Simulation summary

With r2SCAN+rVV10, we obtain for the reaction Se-Se + HCl → Se-Cl + H-Se of one molecule with one Se-Se bond in As2Se3 (amorphous) (at one 2.33 Å bond picked as typical, with the attacked Se bonded to 1 Se and 1 As, and the leaving Se to 1 Se and 1 As at an angle of 108° to the bond, at the transition state) (remark: a learned potential made the glass; the highest of 2 saddles; a higher saddle may lie on the way) an imaginary frequency (rest of the glass fixed) of 35 1/cm, a separation between the attacked Se and the departing Se of 2.43 Å, a separation between the Se under attack and the incoming molecule's Cl of 3.60 Å, a r(Cl_mol···H_transferred) of 2.49 Å and a Se(leaving)–H(transferred) distance of 1.49 Å.
With r2SCAN+rVV10, we obtain for the reaction Si-O + HCl → Si-Cl + H-O of one molecule with one Si-O bond in Hf2Si2O5N2 (amorphous) (at one 1.61 Å bond picked for a low transition state, with the attacked Si bonded to 3 O and 1 N, and the leaving O to 2 Si at an angle of 176° to the bond, at the transition state) (remark: a learned potential made the glass; the attacked bond doesn't fully break; a higher saddle may lie on the way) an imaginary frequency (rest of the glass fixed) of 413 1/cm, a distance between the attacked Si and the leaving O of 1.74 Å, a separation between the Si under attack and the incoming molecule's Cl of 2.58 Å, a r(Cl_mol···H_transferred) of 1.61 Å and an O(leaving)–H(transferred) distance of 1.18 Å.